r2SCAN predicts that Ca1 O5 Sc2 Sr1 (space group P4/mmm) has a net magnetization of 0.00 Bohr magnetons per atom.

r2SCAN predicts that LuMoO3 (space group P-1) has a net magnetization of 0.00 Bohr magnetons per atom.

r²SCAN+U gives Mn1 O3 Zr1 (space group R-3) a net magnetization of 0.00 Bohr magnetons per atom.

r2SCAN predicts that La1 N4 Ta5 (space group I-4m2) has a net magnetization of 0.00 Bohr magnetons per atom.

r2SCAN predicts that N2 S2 Sr1 Zr2 (space group R-3m) has a net magnetization of 0.00 Bohr magnetons per atom.

r2SCAN predicts that Ge3 Nb4 (space group C2/m) has a net magnetization of 0.00 Bohr magnetons per atom.

r2SCAN predicts that Ca3 O12 Se3 (space group P1) has a net magnetization of 0.00 Bohr magnetons per atom.

r2SCAN predicts that Ni3 Si1 V2 (space group P63/mmc) has a net magnetization of 0.65 Bohr magnetons per atom.

HSE06 predicts that Mn6 Na1 O12 P1 (space group I41/acd) has a net magnetization of 1.20 Bohr magnetons per atom.

r2SCAN gives Ga7 H4 K8 Mn1 O20 (space group P1) a net magnetization of 0.00 Bohr magnetons per atom.

PBEsol gives Ni1 Sb2 Sc3 Zr3 (space group P-62m) a net magnetization of 0.00 Bohr magnetons per atom.

r2SCAN predicts that Ca2 P1 Y1 (space group Pnma) has a net magnetization of 0.00 Bohr magnetons per atom.